First-principles data

compound & symmetry & system & functional & atomic volume [Å³/atom] \\
\hline
rhombohedral CdAlSbSe & R3m & - & optB86b-vdW & 29.3 \\
rhombohedral TiSnPtS6 & R3 & at 2 GPa & SCAN+rVV10 & 19.7 \\
tetragonal GeTa2C2Sn & I-4m2 & - & LDA & 16.9 \\
tetragonal ZrTiNi2Ge4 & P4mm & at 20 GPa & LDA & 13.0 \\